Calculated properties

AM05 run on SnGe4Te5 [Cm] (remark: doubtful: it includes the strain energy of another functional's geometry) finished: enthalpy of formation = -0.11 eV/atom
MACE-MPA-0+D3(BJ) (machine-learned potential) run on Sn₄GeSe₁₀ [No. 164] (remark: without LO-TO splitting) finished: highest-frequency Γ mode without LO–TO splitting = 226 1/cm
DFT (r2SCAN) run on CsSnIBr₂ perovskite [No. 123], [110] axis strained uniaxially by -2% finished: average lateral strain = 0.651 %
GFN1-xTB (tight binding) run on Ga₃AlAs₄ [No. 121], [100] axis strained uniaxially by +1% (remark: without LO-TO splitting) finished: highest-frequency Γ mode without LO–TO splitting = 320 1/cm
DFT (PBEsol) run on Lu₂CoIn₃ [No. 194], FM state finished: enthalpy of formation = -0.28 eV/atom
PBE+D3(BJ) run on TaWMo2S8 [Imm2], +3.6% biaxial strain in the (010) plane finished: N(E) within ~0.4 eV of EF = 0.212 states/eV per atom, E_strain = 37.35 meV per atom, average in-plane stress (tensile positive) = 8.845 GPa
DFT (PBEsol) run on NiPd [No. 187], cell parameters taken from NiCu finished: c-axis unscreened plasma energy = 7.008 eV, directionally averaged resistivity–mean free path product = 4.308 10⁻¹⁶ Ω m², in-plane ρ0 × λ (⊥ c) = 4.315 10⁻¹⁶ Ω m², (ρλ)_c = 4.295 10⁻¹⁶ Ω m²
DFT (PBEsol) run on ReSTe, sheet (remark: doubtful) finished: E_vac − EF = 3.93 eV
DFT (PBEsol) run on Ge₃C [No. 156], -1.2% biaxial strain parallel to (101̄0) finished: cell parameter along the c axis = 11.92 angstrom, density = 5.716 g/cm³, mean NN distance = 2.124 angstrom, shortest C–X distance (X in the first shell) = 1.969 angstrom, first-shell C bond distance (max.) = 2.172 angstrom, strain perpendicular to the (101̄0) plane = 0.803 %
hybrid DFT (HSE06) run on Cd₂SSe [No. 187] finished: computed min. direct gap = 1.175 eV
rev-vdW-DF2 run on Nb₂Si₃C₃Sn₂ [No. 156] finished: N(E) within ~0.2 eV of EF = 0.666 states/eV per atom
DFT (PBEsol) run on Pb2SnMg2S5 [R3m] (remark: doubtful: the gap is so narrow that the bands may be inverted) finished: electron effective mass m* = 0.29 m0